Simulation summary

dissociative ionization of gas-phase GeI2 by electron impact to give GeI⁺ + I + 2e⁻ was studied in PBE0-D3(BJ)//ωB97X-D3(BJ) (remark: not checked against measurements), where its thermochemical reaction threshold ΔE(0 K) equals 9.99 eV.